Relaxed structures from a DFT study of an O vacancy near the interface of orthorhombic HfO2(100) on amorphous Al2O3

They can include metastable forms and reference structures, such as a clean host or a free molecule. Learned potentials proposed many of the starting structures, and made any amorphous part.

A reaction's end (Al54HHf50O180, charge +1), relaxed in r2SCAN:
285
Lattice="11.2608 0 0 0.0512 11.2991 0 0 0 24.4026" pbc="T T T"
O 7.09 3.95 0.031
O 6.181 1.582 0.093
O 3.611 8.156 0.106
O 7.45 8.711 0.137
O 4.5 10.733 0.093
O 1.389 3.412 0.166
O 4.67 4.468 0.235
O 8.584 6.114 0.156
O 10.049 10.062 0.365
O 8.966 2.184 0.507
O 11.088 6.467 0.532
O 1.826 10.96 0.534
Hf 6.415 11.043 0.929
Hf 4.129 6.37 1.047
Hf 1.905 1.667 1.124
Hf 8.828 4.246 1.131
Hf 11.061 8.344 1.209
Hf 1.067 5.071 1.411
Hf 9.847 0.627 1.542
Hf 5.523 3.025 1.454
Hf 7.517 7.2 1.498
Hf 3.253 9.695 1.456
O 3.768 1.796 1.824
O 8.157 10.898 1.974
O 10.598 4.029 2.077
O 1.547 8.543 2.064
O 5.906 6.143 2.222
O 9.43 7.902 2.402
O 0.438 1.142 2.487
O 7.304 3.399 2.546
O 2.809 5.62 2.515
O 5.101 10.167 2.458
O 6.057 1.197 2.683
O 3.867 7.955 2.714
O 1.635 3.377 2.767
O 8.345 5.646 2.78
O 10.572 10.212 2.825
O 0.406 6.343 3.136
O 7.101 8.5 3.128
O 2.667 10.866 3.145
O 9.382 1.744 3.232
O 4.888 3.911 3.234
Hf 4.346 0.631 3.7
Hf 8.797 9.621 3.678
Hf 11.114 2.883 3.76
Hf 6.585 5.101 3.84
Hf 2.125 7.392 3.765
Hf 7.535 1.826 4.059
Hf 3.07 4.062 4.097
Hf 9.855 6.335 4.06
Hf 5.321 8.613 4.074
Hf 0.819 10.852 4.082
O 3.169 1.994 4.626
O 0.955 8.807 4.646
O 7.696 11.051 4.625
O 9.966 4.302 4.67
O 5.435 6.563 4.696
O 0.156 1.284 5.118
O 2.412 5.805 5.115
O 9.188 8.074 5.074
O 4.679 10.355 5.104
O 6.914 3.524 5.177
O 5.779 1.29 5.347
O 1.304 3.532 5.385
O 8.06 5.803 5.365
O 3.546 8.082 5.353
O 10.322 10.331 5.392
O 8.794 2.015 5.838
O 11.068 6.539 5.829
O 6.585 8.811 5.82
O 2.071 11.039 5.845
O 4.316 4.266 5.854
Hf 1.951 1.78 6.378
Hf 8.709 4.063 6.392
Hf 4.213 6.325 6.374
Hf 10.969 8.596 6.36
Hf 6.494 10.854 6.358
Hf 9.952 0.612 6.695
Hf 5.482 2.85 6.73
Hf 0.96 5.113 6.704
Hf 7.743 7.385 6.694
Hf 3.252 9.651 6.706
O 3.769 1.684 7.299
O 10.529 3.949 7.307
O 6.051 6.232 7.262
O 1.53 8.52 7.281
O 8.294 10.762 7.295
O 0.475 1.105 7.723
O 2.733 5.628 7.694
O 9.513 7.915 7.749
O 7.25 3.387 7.762
O 5.049 10.148 7.768
O 6.135 1.118 8.01
O 1.614 3.356 8.027
O 8.423 5.634 7.974
O 3.893 7.899 7.959
O 10.642 10.146 7.983
O 9.381 1.722 8.494
O 4.9 3.947 8.492
O 0.397 6.234 8.468
O 7.177 8.471 8.463
O 2.708 10.729 8.5
Hf 4.382 0.558 9.021
Hf 11.073 2.833 9.023
Hf 6.598 5.134 8.997
Hf 2.12 7.348 8.962
Hf 8.858 9.675 9.021
Hf 3.091 3.974 9.33
Hf 9.851 6.351 9.324
Hf 5.364 8.532 9.312
Hf 0.84 10.771 9.271
Hf 7.574 1.815 9.403
O 5.339 6.49 9.831
O 3.196 1.941 9.924
O 0.943 8.749 9.904
O 10.042 4.322 10.013
O 7.682 11.062 9.965
O 2.447 5.709 10.214
O 0.204 1.183 10.286
O 6.965 3.558 10.347
O 9.288 8.102 10.397
O 8.031 5.857 10.53
O 4.751 10.266 10.474
O 3.502 8.014 10.63
O 10.279 10.385 10.59
O 5.721 1.307 10.684
O 1.302 3.455 10.7
O 6.705 8.747 11.027
O 8.836 1.999 11.164
O 4.332 4.221 11.226
O 11.027 6.573 11.206
O 2.119 10.868 11.176
Hf 1.878 1.547 11.499
Hf 8.572 4.117 11.618
Hf 3.971 6.214 11.595
H 5.943 7.694 11.637
Hf 11.057 8.72 11.618
Hf 6.501 10.787 11.679
Hf 0.719 4.982 11.893
Hf 8.046 7.38 11.974
Hf 3.381 9.492 12.076
Hf 9.974 0.586 12.159
Hf 5.324 2.71 12.182
O 5.911 6.883 12.273
O 3.405 1.95 12.738
O 10.346 4.058 12.685
O 2.286 5.889 12.693
O 8.391 10.589 12.67
O 1.527 8.485 12.752
O 0.404 1.613 12.908
O 7.091 3.363 12.954
O 8.279 5.697 13.084
O 9.663 8.044 13.131
O 11.109 10.302 13.053
O 6.067 0.885 13.168
O 5.232 9.692 13.15
O 3.837 7.605 13.387
O 9.398 1.888 13.92
O 1.343 3.854 13.861
Al 5.679 7.819 13.882
O 2.888 10.391 13.869
Al 10.926 2.915 13.957
Al 2.1 7.119 14.026
O 4.403 3.792 14.089
Al 8.5 9.395 14.058
Al 2.878 2.894 14.151
Al 1.207 9.895 14.17
Al 7.914 2.707 14.351
O 0.306 6.332 14.455
Al 7.673 5.712 14.749
O 5.923 6.072 14.703
Al 6.341 0.349 14.815
Al 10.172 7.356 14.771
Al 4.191 9.916 15.013
Al 4.462 5.167 15.153
O 7.677 10.482 15.236
O 2.744 5.793 15.31
O 1.57 8.399 15.255
O 8.09 4.117 15.41
Al 0.965 4.921 15.388
O 9.973 9.046 15.376
O 6.95 1.821 15.469
O 2.3 2.154 15.542
O 5.286 8.509 15.469
O 10.777 3.81 15.591
O 0.771 10.967 15.593
O 8.891 6.596 15.722
O 4.956 0.018 15.778
Al 1.615 0.945 16.497
O 3.214 9.906 16.511
Al 10.956 9.965 16.55
Al 9.353 3.942 16.676
O 4.432 4.876 16.904
Al 2.184 8.613 16.927
Al 8.157 10.261 16.93
Al 6.087 8.114 17.004
Al 7.276 1.982 17.169
O 1.164 5.22 17.201
O 9.019 2.301 17.303
O 7.819 8.593 17.322
O 6.623 6.42 17.381
O 9.747 10.866 17.408
Al 2.918 5.647 17.452
Al 4.306 10.983 17.477
O 7.22 0.288 17.71
O 0.424 1.389 17.744
Al 8.525 6.863 17.659
O 3.098 7.37 17.727
O 2.767 0.675 17.828
O 0.705 9.171 17.777
O 6.39 3.195 17.913
Al 5.904 4.839 17.892
O 5.319 9.407 17.893
O 8.965 5.063 17.978
O 10.289 7.155 18.221
Al 10.027 1.164 18.27
Al 0.218 5.857 18.571
O 5.013 0.272 19.018
Al 1.618 1.123 19.149
O 3.105 5.356 19.27
Al 11.294 8.341 19.274
Al 6.866 0.123 19.433
O 1.218 7.015 19.451
Al 4.983 9.249 19.588
O 1.664 2.878 19.708
O 5.813 4.949 19.652
O 7.947 6.803 19.696
Al 3.054 7.251 19.73
O 10.159 2.165 19.782
O 10.814 4.774 19.784
O 4.976 7.499 19.832
O 3.201 9.209 19.81
O 8.78 0.224 19.908
O 0.513 11.168 19.94
Al 9.002 5.146 19.951
O 9.771 8.896 20.114
Al 3.044 3.897 20.216
O 4.427 2.838 20.289
O 8.067 3.72 20.304
Al 6.27 6.463 20.324
O 6.435 9.99 20.334
Al 4.405 1.093 20.439
O 6.785 1.629 20.351
Al 0.092 3.241 20.411
Al 6.233 3.381 20.435
O 2.721 0.59 20.504
Al 8.566 2.01 20.62
Al 10.211 10.573 20.639
Al 2.038 10.237 20.728
O 0.806 8.939 20.955
Al 8.861 7.694 21.129
O 9.263 5.993 21.566
O 3.021 7.174 21.775
O 4.983 0.317 21.949
O 2.525 4.3 21.915
O 7.709 8.7 22.044
O 0.227 2.775 22.113
O 6.375 6.253 22.06
Al 6.31 10.279 22.084
O 6.169 3.513 22.254
O 8.7 2.071 22.39
O 0.464 6.337 22.427
Al 0.28 8.094 22.39
O 2.759 10.094 22.405
O 10.247 10.573 22.388
O 5.266 8.888 22.523
Al 2.128 5.9 22.625
Al 3.567 8.545 22.784
Al 1.802 2.994 22.903
O 9.832 7.988 22.891
Al 3.64 0.157 23.107
Al 6.544 7.773 23.101
Al 7.228 2.483 23.347
Al 10.016 6.003 23.284
O 2.741 1.621 23.404
Al 10.151 2.478 23.405
Al 6.015 4.97 23.381
Al 8.816 9.578 23.388
O 7.415 10.868 23.367
O 10.003 4.23 23.772
O 0.826 8.92 23.812
Al 0.273 10.666 23.786
O 11.13 1.118 24.214
O 5.887 6.67 24.317
O 2.42 5.834 24.353

A reaction's end (Al54HHf50O180, charge +1), relaxed in r2SCAN:
285
Lattice="11.2608 0 0 0.0512 11.2991 0 0 0 24.4026" pbc="T T T"
O 6.173 1.581 0.101
O 7.079 3.953 0.06
O 3.61 8.157 0.109
O 7.461 8.693 0.122
O 4.49 10.733 0.09
O 1.392 3.408 0.17
O 4.66 4.465 0.23
O 8.581 6.109 0.159
O 10.044 10.062 0.368
O 8.916 2.176 0.475
O 11.08 6.462 0.533
O 1.807 10.959 0.543
Hf 6.398 11.048 0.931
Hf 4.123 6.37 1.046
Hf 1.893 1.662 1.13
Hf 8.819 4.252 1.138
Hf 11.049 8.338 1.208
Hf 1.063 5.068 1.415
Hf 9.83 0.629 1.543
Hf 5.513 3.029 1.458
Hf 7.508 7.201 1.496
Hf 3.239 9.699 1.455
O 3.756 1.797 1.827
O 8.142 10.896 1.969
O 10.591 4.017 2.069
O 1.53 8.549 2.066
O 5.893 6.147 2.219
O 9.418 7.908 2.405
O 0.422 1.148 2.493
O 2.798 5.627 2.52
O 5.082 10.176 2.461
O 7.291 3.406 2.557
O 6.043 1.201 2.685
O 3.849 7.963 2.717
O 1.621 3.383 2.77
O 8.332 5.652 2.779
O 10.547 10.23 2.834
O 0.39 6.345 3.135
O 7.08 8.505 3.124
O 2.648 10.872 3.146
O 9.361 1.753 3.223
O 4.871 3.917 3.236
Hf 4.326 0.643 3.701
Hf 8.773 9.63 3.679
Hf 11.098 2.89 3.763
Hf 6.566 5.113 3.841
Hf 2.105 7.403 3.767
Hf 7.517 1.838 4.062
Hf 3.052 4.075 4.101
Hf 9.837 6.351 4.062
Hf 5.3 8.626 4.074
Hf 0.801 10.859 4.09
O 3.146 2.005 4.626
O 0.929 8.813 4.648
O 7.678 11.061 4.624
O 9.943 4.312 4.663
O 5.41 6.575 4.692
O 0.133 1.295 5.123
O 2.389 5.821 5.121
O 9.164 8.088 5.075
O 4.658 10.369 5.11
O 6.892 3.539 5.181
O 5.758 1.304 5.341
O 1.281 3.547 5.384
O 8.041 5.819 5.363
O 3.522 8.1 5.358
O 10.309 10.341 5.407
O 8.774 2.027 5.837
O 11.045 6.553 5.829
O 6.558 8.824 5.821
O 4.288 4.283 5.854
O 2.049 11.049 5.851
Hf 1.923 1.792 6.379
Hf 8.689 4.079 6.386
Hf 4.19 6.349 6.378
Hf 10.944 8.607 6.37
Hf 6.468 10.868 6.357
Hf 9.926 0.621 6.707
Hf 5.453 2.867 6.72
Hf 0.944 5.132 6.705
Hf 7.714 7.4 6.694
Hf 3.236 9.665 6.722
O 6.03 6.233 7.247
O 3.747 1.69 7.285
O 10.509 3.97 7.298
O 1.503 8.548 7.294
O 8.266 10.764 7.292
O 0.451 1.116 7.733
O 2.713 5.651 7.701
O 9.478 7.932 7.746
O 7.224 3.41 7.761
O 5.033 10.169 7.786
O 6.115 1.144 7.994
O 1.59 3.377 8.019
O 8.397 5.651 7.974
O 3.877 7.924 7.97
O 10.597 10.161 8.011
O 9.354 1.759 8.485
O 4.874 3.957 8.486
O 0.366 6.26 8.466
O 7.137 8.474 8.475
O 2.681 10.738 8.516
Hf 4.364 0.58 9.01
Hf 11.045 2.868 9.011
Hf 6.565 5.151 8.986
Hf 2.102 7.363 8.971
Hf 8.801 9.684 9.037
Hf 3.066 4.004 9.334
Hf 9.816 6.381 9.32
Hf 0.811 10.769 9.282
Hf 7.536 1.875 9.379
Hf 5.337 8.557 9.376
O 5.3 6.509 9.806
O 3.156 1.951 9.893
O 0.892 8.741 9.921
O 7.687 11.136 9.941
O 10.007 4.362 9.993
O 2.393 5.724 10.217
O 0.145 1.202 10.292
O 6.933 3.603 10.362
O 9.228 8.107 10.401
O 7.985 5.893 10.526
O 4.701 10.319 10.497
O 3.466 8.051 10.634
O 10.288 10.379 10.628
O 5.698 1.351 10.662
O 1.273 3.463 10.683
O 6.704 8.866 11.034
O 8.816 2.081 11.136
O 4.286 4.228 11.211
O 10.992 6.603 11.231
O 2.039 10.874 11.196
Hf 1.879 1.565 11.474
Hf 8.563 4.191 11.63
Hf 4.027 6.26 11.584
Hf 10.982 8.68 11.61
Hf 6.499 10.848 11.661
Hf 0.754 5.021 11.874
Hf 7.793 7.4 11.931
Hf 9.976 0.71 12.025
Hf 3.378 9.537 12.088
Hf 5.327 2.755 12.178
O 5.845 6.753 12.306
O 8.409 10.723 12.597
O 3.403 1.942 12.708
O 10.361 4.084 12.651
O 2.291 5.948 12.686
O 1.414 8.56 12.8
O 0.412 1.613 12.886
O 7.092 3.413 12.96
O 8.283 5.74 13.098
O 6.111 0.936 13.158
O 9.478 8.148 13.169
O 5.217 9.775 13.169
O 10.876 10.322 13.259
O 3.769 7.698 13.385
H 7.202 8.101 13.73
O 1.351 3.871 13.822
O 9.417 1.909 13.863
Al 10.936 2.938 13.924
Al 5.553 7.681 13.852
O 2.86 10.418 13.872
Al 2.072 7.14 14.037
Al 9.214 9.842 13.976
Al 2.869 2.882 14.12
O 4.403 3.76 14.078
Al 1.193 9.883 14.214
Al 7.922 2.688 14.319
O 0.272 6.358 14.456
Al 6.469 0.259 14.749
Al 7.644 5.65 14.745
Al 10.086 7.339 14.739
O 5.895 6.017 14.765
Al 4.244 9.917 14.952
O 7.922 10.451 15.131
Al 4.44 5.105 15.178
O 2.741 5.777 15.291
O 1.632 8.394 15.29
O 7.04 1.738 15.439
O 8.114 4.079 15.403
Al 0.971 4.936 15.374
O 5.321 8.477 15.429
O 10.151 9.008 15.43
O 2.292 2.174 15.525
O 10.794 3.811 15.569
O 0.811 10.962 15.636
O 8.81 6.614 15.7
O 5.141 11.252 15.749
Al 1.652 0.957 16.499
O 3.284 9.908 16.478
Al 11.073 9.93 16.64
Al 9.377 3.906 16.67
O 4.412 4.823 16.926
Al 2.282 8.605 16.939
Al 8.244 10.215 16.877
Al 6.103 8.09 16.976
Al 7.32 1.933 17.137
O 1.175 5.207 17.198
O 9.063 2.266 17.302
O 7.835 8.574 17.297
O 6.622 6.399 17.403
O 9.816 10.816 17.436
Al 4.375 10.973 17.44
Al 2.922 5.618 17.49
Al 8.533 6.849 17.65
O 7.286 0.229 17.668
O 3.148 7.337 17.744
O 2.819 0.671 17.807
O 0.464 1.375 17.759
O 6.436 3.178 17.824
O 0.825 9.156 17.845
Al 5.912 4.803 17.883
O 5.338 9.369 17.892
O 9.02 5.056 17.958
O 10.313 7.167 18.203
Al 10.065 1.134 18.283
Al 0.213 5.844 18.555
O 5.075 0.297 18.963
Al 1.668 1.103 19.145
O 3.131 5.33 19.296
Al 0.078 8.314 19.294
Al 6.905 0.096 19.395
O 1.238 6.971 19.458
O 5.847 4.902 19.646
Al 5.012 9.194 19.583
O 1.698 2.854 19.725
O 7.974 6.78 19.689
O 10.187 2.147 19.786
O 10.833 4.758 19.784
Al 3.076 7.22 19.752
O 4.999 7.456 19.849
O 3.234 9.175 19.823
O 8.813 0.203 19.897
Al 9.027 5.13 19.954
O 0.55 11.158 19.955
O 9.806 8.876 20.122
Al 3.074 3.873 20.239
O 6.816 1.609 20.322
O 4.46 2.819 20.312
O 8.094 3.704 20.3
Al 6.299 6.421 20.315
O 6.441 9.983 20.32
Al 4.46 1.07 20.409
Al 0.119 3.225 20.409
O 2.778 0.555 20.477
Al 6.265 3.357 20.475
Al 8.591 1.991 20.612
Al 10.242 10.558 20.64
Al 2.07 10.217 20.724
O 0.839 8.916 20.961
Al 8.878 7.683 21.127
O 9.278 5.983 21.568
O 3.038 7.16 21.785
O 5.008 0.307 21.938
O 2.545 4.292 21.929
O 7.719 8.694 22.031
O 0.242 2.776 22.116
O 6.398 6.228 22.056
Al 6.327 10.269 22.073
O 6.217 3.487 22.28
O 8.723 2.054 22.379
O 0.471 6.332 22.433
Al 0.287 8.089 22.398
O 2.773 10.089 22.407
O 10.264 10.562 22.389
O 5.28 8.879 22.519
Al 2.134 5.893 22.63
Al 3.583 8.541 22.785
Al 1.815 2.99 22.91
O 9.837 7.98 22.897
Al 3.658 0.16 23.088
Al 6.555 7.757 23.089
Al 10.02 5.997 23.288
O 2.74 1.608 23.403
Al 7.289 2.465 23.402
Al 10.161 2.478 23.395
Al 6.021 4.955 23.385
Al 8.818 9.57 23.389
O 7.419 10.861 23.369
O 9.997 4.223 23.776
O 0.826 8.919 23.821
Al 0.271 10.665 23.794
O 11.117 1.123 24.225
O 5.881 6.664 24.308
O 2.412 5.833 24.36

A reaction's end (Al54HHf50O180, charge +1), relaxed in r2SCAN:
285
Lattice="11.2608 0 0 0.0512 11.2991 0 0 0 24.4026" pbc="T T T"
O 6.176 1.584 0.101
O 7.081 3.956 0.063
O 3.614 8.16 0.108
O 7.465 8.695 0.122
O 4.495 10.734 0.093
O 1.393 3.412 0.171
O 4.662 4.467 0.23
O 8.582 6.113 0.157
O 10.047 10.066 0.367
O 8.921 2.18 0.476
O 11.081 6.466 0.532
O 1.812 10.964 0.544
Hf 6.401 11.052 0.936
Hf 4.125 6.372 1.046
Hf 1.894 1.667 1.134
Hf 8.822 4.255 1.137
Hf 11.05 8.343 1.209
Hf 1.062 5.071 1.415
Hf 9.831 0.631 1.544
Hf 5.514 3.03 1.458
Hf 7.509 7.203 1.497
Hf 3.24 9.699 1.457
O 3.758 1.796 1.828
O 8.145 10.896 1.971
O 10.591 4.016 2.071
O 1.533 8.547 2.065
O 5.894 6.149 2.22
O 9.418 7.907 2.405
O 0.423 1.147 2.495
O 2.798 5.625 2.519
O 5.084 10.175 2.463
O 7.292 3.404 2.561
O 6.045 1.199 2.684
O 3.852 7.96 2.714
O 1.622 3.381 2.768
O 8.332 5.651 2.777
O 10.551 10.226 2.829
O 0.388 6.341 3.136
O 7.082 8.503 3.127
O 2.649 10.868 3.148
O 9.361 1.749 3.226
O 4.871 3.916 3.237
Hf 4.327 0.64 3.703
Hf 8.778 9.629 3.681
Hf 11.098 2.888 3.764
Hf 6.567 5.111 3.841
Hf 2.106 7.398 3.766
Hf 7.516 1.836 4.065
Hf 3.051 4.071 4.101
Hf 9.835 6.347 4.063
Hf 5.301 8.62 4.074
Hf 0.802 10.856 4.09
O 3.142 1.999 4.624
O 0.924 8.808 4.644
O 7.673 11.055 4.623
O 9.937 4.307 4.663
O 5.409 6.569 4.696
O 0.131 1.29 5.125
O 2.386 5.814 5.119
O 9.161 8.084 5.077
O 4.658 10.363 5.111
O 6.889 3.537 5.188
O 5.756 1.3 5.338
O 3.519 8.093 5.348
O 1.276 3.541 5.378
O 8.037 5.817 5.362
O 10.302 10.337 5.398
O 8.766 2.02 5.841
O 11.038 6.546 5.828
O 6.553 8.815 5.829
O 4.285 4.272 5.856
O 2.046 11.041 5.851
Hf 1.92 1.786 6.378
Hf 8.684 4.075 6.388
Hf 4.185 6.34 6.378
Hf 10.939 8.601 6.362
Hf 6.468 10.863 6.356
Hf 9.925 0.615 6.704
Hf 5.454 2.862 6.725
Hf 0.932 5.121 6.707
Hf 7.706 7.391 6.702
Hf 3.235 9.654 6.715
O 3.748 1.681 7.28
O 10.5 3.947 7.294
O 6.027 6.221 7.257
O 1.499 8.533 7.282
O 8.267 10.752 7.288
O 0.451 1.101 7.735
O 2.704 5.637 7.696
O 7.229 3.399 7.78
O 9.475 7.927 7.752
O 5.03 10.158 7.785
O 3.872 7.907 7.949
O 6.118 1.129 7.988
O 1.575 3.36 8.006
O 8.395 5.643 7.97
O 10.608 10.15 7.995
O 9.348 1.725 8.494
O 4.875 3.947 8.486
O 0.351 6.244 8.462
O 7.14 8.466 8.496
O 2.682 10.71 8.515
Hf 4.363 0.563 9.003
Hf 11.04 2.852 9.013
Hf 6.57 5.139 8.998
Hf 2.087 7.357 8.951
Hf 8.823 9.671 9.024
Hf 3.057 3.975 9.323
Hf 9.801 6.38 9.333
Hf 0.812 10.762 9.281
Hf 7.527 1.849 9.386
Hf 5.327 8.547 9.369
O 5.287 6.512 9.804
O 3.129 1.911 9.865
O 0.866 8.726 9.91
O 7.658 11.074 9.947
O 10.011 4.348 9.988
O 2.367 5.708 10.204
O 0.142 1.19 10.298
O 6.901 3.574 10.381
O 9.209 8.119 10.421
O 8.005 5.865 10.51
O 4.694 10.313 10.512
O 5.695 1.326 10.649
O 3.43 8.05 10.586
O 10.287 10.376 10.619
O 1.267 3.441 10.675
O 8.808 2.058 11.132
O 6.553 8.739 11.115
O 4.185 4.16 11.168
O 10.983 6.596 11.235
O 2.031 10.847 11.197
Hf 1.887 1.546 11.472
Hf 3.992 6.237 11.523
Hf 8.569 4.179 11.63
Hf 10.976 8.672 11.605
Hf 6.499 10.824 11.672
Hf 0.76 5.009 11.858
Hf 9.984 0.703 12.027
Hf 7.796 7.357 11.996
Hf 5.346 2.769 12.141
Hf 3.394 9.52 12.073
O 5.945 6.05 12.184
O 10.381 4.056 12.63
O 8.411 10.706 12.585
O 3.42 1.917 12.693
O 2.293 5.964 12.67
O 1.451 8.54 12.794
O 0.426 1.594 12.893
O 7.106 3.416 12.962
O 6.136 0.955 13.129
H 5.97 5.725 13.113
O 8.373 5.715 13.133
O 3.975 7.658 13.205
O 9.451 8.136 13.184
O 10.878 10.291 13.244
O 5.237 9.858 13.258
O 1.364 3.874 13.808
Al 5.749 7.986 13.828
O 9.428 1.907 13.862
Al 10.953 2.93 13.922
O 2.865 10.401 13.862
O 4.397 3.766 14.047
Al 2.099 7.133 14.02
Al 9.193 9.823 13.974
Al 2.879 2.869 14.095
Al 1.196 9.871 14.205
Al 7.938 2.701 14.322
O 0.29 6.372 14.454
Al 6.455 0.272 14.73
O 5.931 5.93 14.737
Al 10.097 7.337 14.741
Al 7.688 5.682 14.775
Al 4.218 9.971 14.993
O 7.911 10.457 15.129
Al 4.444 5.103 15.167
O 2.759 5.798 15.257
O 1.712 8.392 15.27
O 7.047 1.743 15.429
O 8.144 4.086 15.412
Al 0.988 4.945 15.363
O 10.176 9.009 15.42
O 2.295 2.155 15.497
O 5.269 8.492 15.459
O 10.818 3.813 15.569
O 0.82 10.957 15.627
O 8.858 6.614 15.743
O 5.139 11.293 15.769
Al 1.662 0.955 16.498
O 3.265 9.963 16.512
Al 11.07 9.944 16.638
Al 9.399 3.911 16.676
O 4.407 4.829 16.92
Al 2.299 8.618 16.941
Al 8.23 10.228 16.878
Al 6.092 8.101 16.991
Al 7.328 1.945 17.126
O 1.195 5.227 17.19
O 9.071 2.271 17.305
O 7.828 8.585 17.296
O 6.622 6.408 17.39
O 9.808 10.821 17.43
Al 2.937 5.634 17.505
Al 4.382 11.014 17.463
O 7.282 0.245 17.671
Al 8.542 6.86 17.66
O 3.171 7.353 17.745
O 2.835 0.726 17.817
O 0.464 1.363 17.756
O 6.437 3.184 17.817
O 0.827 9.157 17.831
Al 5.915 4.809 17.87
O 5.339 9.396 17.9
O 9.031 5.06 17.968
O 10.32 7.175 18.217
Al 10.063 1.135 18.291
Al 0.227 5.856 18.553
O 5.08 0.315 18.985
Al 1.67 1.12 19.148
O 3.143 5.346 19.305
Al 0.085 8.324 19.294
Al 6.911 0.115 19.4
O 1.254 6.986 19.451
O 5.856 4.911 19.636
Al 5.021 9.213 19.592
O 1.703 2.87 19.723
O 7.979 6.792 19.683
O 10.199 2.164 19.785
O 10.849 4.774 19.785
Al 3.087 7.236 19.761
O 5.011 7.471 19.849
O 3.242 9.19 19.83
O 8.83 0.221 19.884
Al 9.04 5.14 19.949
O 0.556 11.164 19.953
O 9.811 8.888 20.122
Al 3.081 3.885 20.243
O 6.83 1.623 20.329
O 4.467 2.833 20.319
O 8.103 3.718 20.303
Al 6.306 6.428 20.313
O 6.455 9.999 20.325
Al 4.457 1.086 20.425
Al 0.128 3.24 20.414
O 2.776 0.57 20.485
Al 6.274 3.37 20.474
Al 8.603 2.008 20.613
Al 10.248 10.567 20.641
Al 2.074 10.228 20.729
O 0.845 8.923 20.961
Al 8.884 7.692 21.125
O 9.284 5.993 21.564
O 3.044 7.168 21.785
O 5.011 0.316 21.946
O 2.549 4.3 21.932
O 7.723 8.698 22.032
O 0.249 2.784 22.119
O 6.402 6.233 22.054
Al 6.332 10.278 22.078
O 6.224 3.495 22.281
O 8.731 2.06 22.38
O 0.476 6.34 22.431
Al 0.291 8.097 22.399
O 2.776 10.097 22.41
O 10.269 10.57 22.389
O 5.285 8.886 22.518
Al 2.139 5.901 22.632
Al 3.587 8.549 22.787
Al 1.821 2.997 22.914
O 9.842 7.987 22.897
Al 3.661 0.165 23.097
Al 6.559 7.761 23.089
Al 10.023 6.004 23.288
O 2.747 1.615 23.408
Al 7.293 2.469 23.402
Al 10.167 2.484 23.398
Al 6.024 4.96 23.386
Al 8.82 9.574 23.391
O 7.425 10.866 23.373
O 10.001 4.229 23.776
O 0.83 8.924 23.822
Al 0.275 10.67 23.796
O 11.121 1.127 24.227
O 5.882 6.667 24.307
O 2.413 5.837 24.361
